Simulation summary

formula  space group  case  theory  remark  result
SiH2I2* dissociation into SiHI2* and H* on Si-terminated CoSi2(111) with 9.0 preadsorbed Cl atoms per nm²  -  cell cross-section 1.12 nm^2  optB88-vdW//rev-vdW-DF2  not checked against measurements; the surface itself rearranges; may include a further rebuilding of the surface  reaction energy at infinite separation of the adsorbed species 1.45 eV
clean (-111) face of ZrO2 in the monoclinic phase  -  O atom (in C9H21O3Ti; bonded to C and Ti) of reacted Ti(OiPr)4 (split into C9H21O3Ti (on O and Zr) and C3H7O (on Zr)), adsorbed at a surface density of 0.56 × 10¹⁴ per cm²  r²SCAN+rVV10  other products may be lower  oxygen–carbon bond length 1.42 Å; oxygen–titanium bond length 1.79 Å; height h above the top non-H atom of the adsorbate-free slab 2.6 Å
amorphous Ga-Zn mixed oxide with a molar Ga-to-Zn ratio of 1:2  -  O atom (neighbours Zn at 1.87 Å (which has 4 O), Ga at 1.91 Å (3 O), Zn at 2.00 Å (4 O), Zn at 2.14 Å (5 O); 2.58 Å from the defect) at an O vacancy holding one H (charge -1; as H on metal; the missing O was bonded to 1 Ga and 3 Zn; nearest metals Zn at 1.7 Å, Ga at 1.9 Å, Zn at 1.9 Å, Zn at 2.0 Å and Zn at 3.5 Å)  HSE06 ΔSCF on r²SCAN geometries  not checked against measurements; a learned potential made the glass; it may ionize in a larger cell; metals trap two of the electrons, and in HSE06 such forms are almost never as stable as charge +1; without the cell's charged background, about 0.2 eV higher per unit of positive charge  ΔEB(O 1s) with respect to the pristine-film O average -0.53 eV
a-HfO2 with OH coverage of 6.7 nm⁻²  -  N atom (in C8H24N4Ta; bonded to 2 C and Ta, and to Hf of the surface) of the adsorbed product of the step O-H* + Ta(NMe2)5 → O-Ta(NMe2)4* + HNMe2, adsorbed at a surface density of 0.84 × 10¹⁴ per cm²  HSE06 ΔSCF on r²SCAN+rVV10 geometries  not checked against measurements; one small patch, and a learned potential made the glass; the product may have lower forms  shift of the N 1s binding energy relative to N bonded to 2 C and Ta in gaseous Ta(NMe2)5, mean over 5 alike atoms 0.04 eV
a-Si3N4 (4.3 F nm⁻², 4.3 NH nm⁻²)  -  etch step (*N)3SiF + CF4(g) → (*N)2SiF2 + *N(CF3) (CF4 breaking the Si-N back bond), reacting Si: initial d(Si-F) = 1.58 Å, d(Si-N) = 1.73, 1.77, 1.80 Å, 1.73 Å bond broken, 1.16 nm² supercell  RPBE//r²SCAN+rVV10  not checked against measurements; one patch of a glass that a learned potential made; one site of one small amorphous model; the surface is metastable, as it has a lower form  E_ads = E(surface + reactant) − E(surface) − E(reactant) 0.13 eV; reaction energy ΔE at the best site identified (product minus isolated reactants) 0.22 eV
fluorosilicate glass (SiOF) with 7% F (modelled as Si36F8O68)  -  reaction Si-O + HBr → Si-Br + H-O of one molecule with one Si-O bond, at one 1.62 Å bond picked as typical, with the attacked Si bonded to 4 O, and the leaving O to 2 Si at an angle of 142° to the bond  rev-vdW-DF2 on r²SCAN+rVV10 geometries  barely checked against measurements; the glass is a bond-switching model; probably about 0.2 eV too low, to judge by coupled cluster on molecules; the highest of 2 saddles  saddle-point energy (isolated molecule + pristine glass taken as zero) 1.76 eV; E_act with respect to the molecule's most favorable state next to the bond 2.17 eV
HI adsorbed on Rh(111) precovered with 1.9 acac per nm²  -  1.57 nm² cell, acac: acetylacetonate  r²SCAN+rVV10//rev-vdW-DF2  the same calculation in rev-vdW-DF2 missed its lab check on clean surfaces; an adsorbed state may be short-lived; the slab's lower magnetic state isn't used; the clean surface's cell may differ in width  change in E_ads with respect to the pristine surface (positive = less strongly bound) 0.11 eV
amorphous indium gallium zinc oxide with an atomic ratio of In:Ga:Zn = 4:1:1  -  O atom (bonded to 4 In; 2.97 Å from the defect) at an O vacancy (charge +2; the missing O was bonded to 4 In; nearest metals In at 2.2 Å, In at 2.4 Å, In at 2.5 Å, In at 2.7 Å and In at 3.6 Å)  LAK on r²SCAN geometries  such values missed their lab check; a learned potential made the glass  ¹⁷O quadrupole coupling constant (C_Q) -3.66 MHz
magnesium diffusion along the Σ11 (113)[1-10] symmetric tilt grain boundary in face-centered cubic copper  -  -  RPBE  the same calculation in r2SCAN missed its lab check  segregation energy from the energetically most favorable site in bulk copper (negative if exothermic) -0.20 eV
ScAl  Pm-3m  He trapped at a vacancy of Sc, He next to 8 Al and 6 Sc  r2SCAN meta-GGA  -  lowest of the three local vibrational mode energies of He (host atoms fixed) 49 meV; He LVM energy (middle of 3 modes, fixed host) 49 meV; ħω_max of the three He modes (fixed host) 49 meV
H2 adsorbed on the F-precovered (9.9 nm⁻²), Al/Rh-terminated RhAl(110) surface  -  cell cross-section 1.01 nm^2  r²SCAN+rVV10//rev-vdW-DF2  the layer has a lower arrangement that the search missed; the search may have missed a lower arrangement of the layer; may include a further rebuilding of the surface; a rough estimate, and no saddle  energy for the molecule to squeeze through the adlayer, with the gas-phase molecule as zero -0.12 eV
amorphous In-Ga-Zn oxide (In:Ga:Zn = 10:1:1)  -  O atom (bonded to 2 In, 1 Ga and 1 Zn; 3.15 Å from the defect) at interstitial H (charge +1; as a hydroxyl; nearest metals Zn at 2.5 Å, In at 2.8 Å, In at 2.9 Å, In at 2.9 Å and In at 3.0 Å)  r2SCAN meta-GGA  such values missed their lab check; a learned potential made the glass  ¹⁷O quadrupole coupling constant (C_Q) -2.25 MHz; quadrupole asymmetry parameter η 0.85